First-principles data

r²SCAN predicts that V8TaZr3 (R3m, No. 160) has a mean Zr Bader volume of 16.2 Å³, a mean Ta Bader volume of 20.6 Å³ and a mean V Bader volume of 16.0 Å³.